Computed values

a-InGaZnO (In:Ga:Zn = 5:1:6), O atom (bonded to 2 In and 1 Zn at 1.90 to 2.14 Å), pristine structure from quench run 5 by r²SCAN (remark: such values missed their lab check; a learned potential made the glass) -> ¹⁷O NMR quadrupolar coupling parameter C_Q 2.73 MHz, quadrupolar asymmetry parameter ηQ 0.67
am-In₂O₃, O atom (bonded to 4 In; 2.83 Å from the defect) at an O vacancy holding two H (charge +2; as one H on metal and a hydroxyl; the missing O was bonded to 4 In; nearest metals In at 2.1 Å, In at 2.1 Å, In at 2.4 Å, In at 2.6 Å and In at 3.5 Å) by LAK on r2SCAN geometries (remark: such values missed their lab check; a learned potential made the glass) -> ¹⁷O NMR quadrupolar coupling parameter C_Q 1.30 MHz
non-crystalline In-Zn oxide of metal composition In:Zn = 2:1, O atom (bonded to 2 In and 2 Zn; 3.17 Å from the defect) at interstitial H (charge -1; as a hydroxyl; nearest metals Zn at 2.4 Å, Zn at 2.5 Å, Zn at 2.5 Å, Zn at 2.6 Å and In at 3.0 Å) by LAK on r2SCAN geometries (remark: such values missed their lab check; a learned potential made the glass; it may ionize in a larger cell; metals trap two of the electrons, and in HSE06 such forms are almost never as stable as charge +1) -> ¹⁷O NMR quadrupolar coupling parameter C_Q 1.89 MHz
amorphous In-Ga-Zn oxide (In:Ga:Zn = 3:2:1), O atom (neighbours In at 2.09 Å (which has 6 O), In at 2.20 Å (6 O), In at 2.23 Å (6 O), In at 2.53 Å (5 O); 2.5 Å from the defect) at an O vacancy holding two H (charge 0; as two H on metals; the missing O was bonded to 2 In and 1 Ga; nearest metals Ga at 2.0 Å, In at 2.0 Å, In at 2.2 Å, Ga at 3.2 Å and Ga at 3.4 Å) by HSE06 on r2SCAN geometries (remark: such values missed their lab check; a learned potential made the glass) -> ¹⁷O NMR quadrupolar coupling parameter C_Q 3.77 MHz, quadrupolar asymmetry parameter ηQ 0.12
amorphous In-Ga-Zn oxide (In:Ga:Zn = 1:3:6), O atom (neighbours Ga at 1.84 Å (which has 4 O), Zn at 1.94 Å (4 O), Zn at 1.98 Å (3 O), Zn at 2.30 Å (4 O); 2.55 Å from the defect) at interstitial H (charge -1; as H on metal; nearest metals Zn at 1.7 Å, Zn at 1.7 Å, Ga at 2.9 Å, Zn at 3.1 Å and Ga at 3.4 Å) by LAK on r2SCAN geometries (remark: such values missed their lab check; a learned potential made the glass; usually not the lowest form at this charge) -> ¹⁷O NMR quadrupolar coupling parameter C_Q -3.00 MHz, quadrupolar asymmetry parameter ηQ 0.84
non-crystalline In-Zn oxide of metal composition In:Zn = 1:2, O atom (bonded to 1 In and 3 Zn; 3.02 Å from the defect) at interstitial H (charge -1; as H on metal; nearest metals Zn at 1.6 Å, Zn at 1.7 Å, Zn at 3.2 Å, Zn at 3.2 Å and Zn at 3.2 Å) by LAK on r2SCAN geometries (remark: such values missed their lab check; a learned potential made the glass; usually not the lowest form at this charge) -> ¹⁷O NMR quadrupolar coupling parameter C_Q -1.98 MHz
non-crystalline Ga-Zn oxide of metal composition Ga:Zn = 1:2, O atom (bonded to 2 Ga and 1 Zn; 2.89 Å from the defect) at interstitial H (charge -1; as a hydroxyl; nearest metals Ga at 2.4 Å, Zn at 2.5 Å, Zn at 2.5 Å, Zn at 2.7 Å and Zn at 2.7 Å) by LAK on r2SCAN geometries (remark: such values missed their lab check; a learned potential made the glass; metals trap two of the electrons, and in HSE06 such forms are almost never as stable as charge +1; includes a lasting rearrangement of the glass) -> ¹⁷O NMR quadrupolar coupling parameter C_Q 2.43 MHz
am-Ga₂O₃, O atom (bonded to 3 Ga; 3.12 Å from the defect) (the lower in coupling of 2 such) at an O vacancy (charge +2; the missing O was bonded to 3 Ga; nearest metals Ga at 1.7 Å, Ga at 2.0 Å, Ga at 2.8 Å, Ga at 3.3 Å and Ga at 3.3 Å) by r²SCAN (remark: such values missed their lab check; a learned potential made the glass; includes a lasting rearrangement of the glass) -> ¹⁷O NMR quadrupolar coupling parameter C_Q 3.87 MHz, quadrupolar asymmetry parameter ηQ 0.42
non-crystalline Ga-Zn oxide of metal composition Ga:Zn = 2:1, O atom (bonded to 3 Ga; 3.61 Å from the defect) at an O vacancy (charge +2; the missing O was bonded to 2 Ga and 1 Zn; nearest metals Zn at 2.2 Å, Ga at 2.7 Å, Ga at 3.3 Å, Ga at 3.5 Å and Zn at 3.5 Å) by HSE06 on r2SCAN geometries (remark: such values missed their lab check; a learned potential made the glass) -> ¹⁷O NMR quadrupolar coupling parameter C_Q 6.19 MHz
amorphous In-Ga oxide (In:Ga = 1:1), O atom (bonded to 2 In and 1 Ga at 1.85 to 2.22 Å), defect-free, quenched sample 8 by HSE06 on r2SCAN geometries (remark: such values missed their lab check; a learned potential made the glass) -> ¹⁷O NMR quadrupolar coupling parameter C_Q 4.72 MHz
non-crystalline Ga-Zn oxide of metal composition Ga:Zn = 5:1, O atom (bonded to 3 Ga; 4.00 Å from the defect) at an O vacancy with one H 3.9 Å away (charge +1; as H on metal; the missing O was bonded to 3 Ga; the metals nearest to the vacant site are Ga at 1.8 Å, Ga at 2.1 Å, Ga at 2.4 Å, Ga at 2.9 Å and Ga at 3.2 Å) by LAK on r2SCAN geometries (remark: such values missed their lab check; a learned potential made the glass) -> ¹⁷O NMR quadrupolar coupling parameter C_Q -4.54 MHz
non-crystalline In-Zn oxide of metal composition In:Zn = 5:1, O atom (bonded to 2 In and 1 Zn; 2.79 Å from the defect) at an O vacancy (charge +2; the missing O was bonded to 2 In and 2 Zn; nearest metals Zn at 2.3 Å, In at 2.4 Å, In at 2.4 Å, Zn at 2.7 Å and In at 3.8 Å) by HSE06 on r2SCAN geometries (remark: such values missed their lab check; a learned potential made the glass) -> ¹⁷O NMR quadrupolar coupling parameter C_Q 5.11 MHz
amorphous In-Ga oxide (In:Ga = 3:1), O atom (bonded to 4 In at 2.09 to 2.25 Å) (the lower in coupling of 2 such), defect-free, quenched sample 8 by HSE06 on r2SCAN geometries (remark: such values missed their lab check; a learned potential made the glass) -> ¹⁷O NMR quadrupolar coupling parameter C_Q -1.78 MHz
non-crystalline In-Zn oxide of metal composition In:Zn = 1:3, O atom (bonded to 2 In and 2 Zn; 2.83 Å from the defect) at an O vacancy (charge 0; the missing O was bonded to 2 In and 1 Zn; nearest metals Zn at 1.2 Å, In at 1.9 Å, In at 2.1 Å, Zn at 3.2 Å and Zn at 3.4 Å) by LAK on r2SCAN geometries (remark: such values missed their lab check; a learned potential made the glass) -> ¹⁷O NMR quadrupolar coupling parameter C_Q 3.83 MHz
a-InGaZnO (In:Ga:Zn = 2:1:2), O atom (bonded to 2 In and 1 Zn at 1.90 to 2.04 Å), pristine structure from quench run 6 by r²SCAN (remark: such values missed their lab check; a learned potential made the glass) -> ¹⁷O NMR quadrupolar coupling parameter C_Q 4.26 MHz, quadrupolar asymmetry parameter ηQ 0.39
non-crystalline In-Ga oxide of metal composition In:Ga = 1:2, O atom (bonded to 3 Ga; 3.18 Å from the defect) at an O vacancy with one H 2.7 Å away (charge -1; as H on metal; the missing O was bonded to 1 In and 2 Ga; the metals nearest to the vacant site are Ga at 0.8 Å, In at 2.3 Å, Ga at 2.8 Å, Ga at 3.2 Å and Ga at 3.5 Å) by LAK on r2SCAN geometries (remark: such values missed their lab check; a learned potential made the glass; metals trap two of the electrons, and in HSE06 such forms are almost never as stable as charge +1) -> ¹⁷O NMR quadrupolar coupling parameter C_Q 5.27 MHz